Simulation summary

formula, space group, functional, result
Li2ThSnBr8, P-1, r2SCAN+rVV10, average Bader volume per Li atom 3.9 Å^3; average Bader volume per Th atom 21.4 Å^3; average Bader volume per Sn atom 23.6 Å^3; average Bader volume per Br atom 41.1 Å^3
BaAuCmSe3, Cmcm, r2SCAN+rVV10, average Bader volume per Ba atom 26.6 Å^3; average Bader volume per Au atom 23.5 Å^3; Bader basin volume averaged over Cm sites 19.9 Å^3; average Bader volume per Se atom 30.7 Å^3